Simulation summary

At the r²SCAN ΔSCF on r²SCAN+rVV10 geometries level, a Si atom (in C3H9Si; bonded to 3 C, and to Si of the surface) of reacted SiMe3F (split into C3H9Si (on Si) and F (on Si)) on pristine p(2×2)-reconstructed Si(100) with buckled dimers (surface coverage 0.85 nm⁻²) (remark: its lab check passed, but had no case like this; other products may be lower) shows a Si 2p3/2 BE (vs. E_vac of the adsorbate-free surface, one-point calibration to experiment) of 104.82 eV, a silicon 2p3/2 core-electron binding energy shift (ΔCEBE) from the same level in the substrate of 0.58 eV, a ΔBE_initial(Si 2p3/2) vs. substrate peak of -0.49 eV and a final-state contribution to the Si 2p3/2 core-level shift relative to the substrate peak of 1.07 eV.
At the r²SCAN+rVV10 level, the etch step CHF3(g) → CHF2 (on 1 Ir) + F (on 1 Ir) (CHF3 breaking its C-F bond) on bare Ir(111) (1.02 nm² cell) (remark: a structure isn't fully relaxed) shows a F-C separation at the saddle point (bond broken in the reaction) of 2.13 Å and a lower limit of the imaginary vibrational frequency at the transition state of 467 cm-1.